First-principles data

r2SCAN+rVV10//rev-vdW-DF2 run on star-C4 adsorbed on Ni-terminated δ-Ni2Si(100) (axes b < a < c), star-C4: three bare carbon atoms around a fourth (remark: the same calculation in rev-vdW-DF2 missed its lab check; the surface itself rearranges) finished: formation energy (against CH4(g) and H2(g)) = 9.62 eV
GGA-PBEsol run on polar orthorhombic (Pca21) Hf₀.₅Zr₀.₅O₂ with Ca on 3.12% of the cation sites and compensating vacancies on 1.56% of the O sites, (111) film at -3% biaxial strain, one quasi-random Zr16Hf15CaO63 cell, uniform polarization reversal with oxygen crossing the cation planes, through Pbcm (remark: not checked against measurements) finished: switching barrier = 126.5 meV per formula unit, energy of the reversed state relative to the start, with the dopants left in place = 2.3 meV per formula unit, spontaneous polarization (half the charge switched along c) = 64.7 μC/cm²
HISS + one-dimensional multiphonon theory with HSE06 coupling run on m-zirconium dioxide, Ru dopant on a Zr site, net spin 1 μB at charge -3 and 0 μB at charge -4, in a metastable form at charge -4 (remark: one charge is never the lowest (negative U); it has rearranged away from the named sites; the repulsion is overstated; such values missed their lab check badly, and real capture can be far faster) finished: direct multiphonon capture cross-section at 300 K (electron capture at charge -3) = 5.6e-23 cm²
LDA run on Ga/Nb-substituted BaTiO₃ in the perovskite structure (1 Ti-site Ga and 1 Ti-site Nb per 8 f.u.), lowest arrangement found, stress-free, space group Cm, pseudocubic axes a ≤ b ≤ c, single domain at 0 K and fixed strain (remark: the same calculation in r2SCAN+rVV10 missed its lab check; the cell is polar, so this may be a frozen ferroelectric's response) finished: lowest principal static permittivity = 56.2, middle principal static permittivity = 100, highest principal static permittivity = 109